Computed values

Tl2AgFeF6 (Fm-3m) / r²SCAN / density: 7.05 g/cc / formation energy with respect to competing phases: -19 meV atom⁻¹ / energy of cohesion: 3.80 eV atom⁻¹
Rb2TeO4 (I4/mmm) / r²SCAN / density: 5.33 g/cc / formation energy with respect to competing phases: 29 meV atom⁻¹ / energy of cohesion: 3.65 eV atom⁻¹
Nb4NiSi (P4/mcc, #124) / r²SCAN / density: 7.96 g/cc / formation energy with respect to competing phases: 41 meV atom⁻¹ / energy of cohesion: 6.24 eV atom⁻¹ / D(EF): 0.85 per eV per atom
LaCoH5 (Immm, #71) / r²SCAN / density: 5.37 g/cc / formation energy with respect to competing phases: 27 meV atom⁻¹ / energy of cohesion: 3.38 eV atom⁻¹
BeV2SiO8 (P-4, #81) / r²SCAN / density: 2.14 g/cc / energy of cohesion: 6.05 eV atom⁻¹
SrPb3Se4 (Pm-3m, #221) / r²SCAN+rVV10 / density: 7.26 g/cc / formation energy with respect to competing phases: -2 meV atom⁻¹ / energy of cohesion: 3.86 eV atom⁻¹
Fe4B (P4/mbm, #127) / r²SCAN / density: 7.47 g/cc / formation energy with respect to competing phases: 100 meV atom⁻¹ / energy of cohesion: 5.02 eV atom⁻¹ / D(EF): 0.56 per eV per atom [experiment: Fe4B (amorphous, metallic glass): density = 7.4 g/cm³]
ThAsTe (P4/nmm, #129) / r²SCAN+rVV10 / density: 8.81 g/cc / formation energy with respect to competing phases: 12 meV atom⁻¹ / energy of cohesion: 5.37 eV atom⁻¹ / D(EF): 0.21 per eV per atom
TiFe3P (P4/nmm) / r²SCAN+rVV10 / density: 6.53 g/cc / formation energy with respect to competing phases: 44 meV atom⁻¹ / energy of cohesion: 5.21 eV atom⁻¹ / D(EF): 0.57 per eV per atom
TlSr2TaO6 (P21/c, #14) / r²SCAN / density: 7.79 g/cc / formation energy with respect to competing phases: -7 meV atom⁻¹ / energy of cohesion: 5.74 eV atom⁻¹
Th2CN (R-3m, #166) / r²SCAN / density: 11.05 g/cc / formation energy with respect to competing phases: -4 meV atom⁻¹ / energy of cohesion: 7.17 eV atom⁻¹ / D(EF): 0.31 per eV per atom
CsCl2 (I4/mmm, #139) / r²SCAN / density: 2.86 g/cc / formation energy with respect to competing phases: 11 meV atom⁻¹ / energy of cohesion: 2.66 eV atom⁻¹
ordered Cs0.5Rb0.5Br (R-3m, #166) / r²SCAN / density: 3.48 g/cc / formation energy with respect to competing phases: 6 meV atom⁻¹ / energy of cohesion: 3.02 eV atom⁻¹
KLiCd2Bi2 (Amm2, #38) / r²SCAN / density: 6.02 g/cc / formation energy with respect to competing phases: 26 meV atom⁻¹ / energy of cohesion: 1.89 eV atom⁻¹ / D(EF): 0.014 per eV per atom
CuAlGeS4 (Imma, #74) / r²SCAN / density: 3.93 g/cc / formation energy with respect to competing phases: 40 meV atom⁻¹ / energy of cohesion: 4.00 eV atom⁻¹ [experiment: CuAlGeS4 (tetragonal): density = 3.4 g/cm³ (calculated from lattice parameters, X-ray)]
Li6TeO6 (R-3, #148) / PBE / density: 3.33 g/cc / formation energy with respect to competing phases: 58 meV atom⁻¹ / energy of cohesion: 4.11 eV atom⁻¹